Computed values

orthorhombic Fe2Co3Si in Cmmm
functional: r2SCAN+DMFT at 600 K with a fixed double counting, paramagnetic, with an assumed rate for phonons
electrical resistivity at 600 K from dynamical mean-field theory: 140.5 uOhm cm
Seebeck coefficient S of the paramagnetic phase at T = 600 K from DMFT: -18 uV/K

Co6Al5Si in Cmmm
functional: r2SCAN+DMFT at 600 K with a fixed double counting, paramagnetic, with an assumed rate for phonons
remark: with mostly assumed scattering
electrical resistivity at 600 K from dynamical mean-field theory: 44 uOhm cm
DFT+DMFT thermopower S(600 K): -1.7 uV/K

hexagonal ZrFe3Si2 in P6/mmm, double counting: fixed, bands: r2scan, kelvin: 600
functional: r2SCAN+DMFT at 600 K with a fixed double counting, paramagnetic, with an assumed rate for phonons
electrical resistivity at 600 K from dynamical mean-field theory: 80 uOhm cm

rhombohedral FeCo5Al4 in R-3m, double counting: fixed, bands: r2scan, kelvin: 600
functional: r2SCAN+DMFT at 600 K with a fixed double counting, paramagnetic, with an assumed rate for phonons
electrical resistivity at 600 K from dynamical mean-field theory: 224 uOhm cm
Seebeck coefficient S of the paramagnetic phase at T = 600 K from DMFT: -28 uV/K